Calculated properties

NaNCO in Cmcm | rVV10 | Debye temperature (elastic): 362.6 K
ScGaGe in Cmcm | HSE06 | Debye temperature (elastic): 341.1 K
CoAg4Ni3 in Pm | EAM (force field) | Debye temperature (elastic): 261.7 K
Al4C2SSe in I-4 | PBEsol | Debye temperature (elastic): 586.9 K
YAlCO in R-3m | PBEsol | Debye temperature (elastic): 683.4 K
Li7Ga in P-1 | HSE06 | Debye temperature (elastic): 352.5 K
MgNb2S4 in Imm2, 4 GPa | PBEsol | Debye temperature (elastic): 346.1 K
Nb3C4 in Immm, same cell size and shape as Nb3B4 | r²SCAN | Debye temperature (elastic): 559.0 K
Y2Ga3 in Cmcm | r²SCAN | Debye temperature (elastic): 367.4 K
Hf2Co3NiSi4 in C222 | r²SCAN | Debye temperature (elastic): 489.2 K
PdPbS in Pca21, on the lattice of PdSnS | r²SCAN | Debye temperature (elastic): 256.4 K
La8P2Te4SeS in C2/m | PBEsol | Debye temperature (elastic): 257.5 K
Ce2MnIr2 in C2/m | PET-OMat-S (machine-learned potential) | Debye temperature (elastic): 126.9 K
ScPtAg2 in P4/mmm | r²SCAN | Debye temperature (elastic): 201.7 K
Ag3VS3Te in R3m | PBEsol | Debye temperature (elastic): 175.4 K
RhAlCu2 in Pmm2 | r²SCAN | Debye temperature (elastic): 421.7 K
potassium hydrogen fluoride in R-3m | LDA | Debye temperature (elastic): 191.1 K
Cs2La2TeSe3 in P3m1 | r²SCAN | Debye temperature (elastic): 185.1 K
ZrPt2Ni in I4/mmm | r²SCAN | Debye temperature (elastic): 333.7 K
CsSnSb in P63mc | r²SCAN | Debye temperature (elastic): 156.2 K
TaW5 in C2/m | PBEsol | Debye temperature (elastic): 362.7 K
PbPtO4 in P2/m | r²SCAN | Debye temperature (elastic): 367.1 K
HfV2N2 in Immm, same cell size and shape as HfTi2N2 | r²SCAN | Debye temperature (elastic): 467.3 K
SrNi2Ga5 in Immm | PBEsol | Debye temperature (elastic): 349.3 K
ZrCrSb in Pnma | r²SCAN | Debye temperature (elastic): 332.2 K
Al2BNP2 in Cm | SevenNet-l3i5 (machine-learned potential) | Debye temperature (elastic): 580.8 K
Ta2TiGe in Cmcm | r²SCAN | Debye temperature (elastic): 283.3 K
Ba2WTiO6 in Fm-3m | HSE06 | Debye temperature (elastic): 512.5 K
AgCd2InS4 in I-42m | r²SCAN | Debye temperature (elastic): 209.7 K
BeSnPSb in Cc | HSE06 | Debye temperature (elastic): 345.5 K
Hf5Ir in C2/m | PBEsol | Debye temperature (elastic): 242.6 K
Pt10PbGe in Pmmm | PBEsol | Debye temperature (elastic): 208.1 K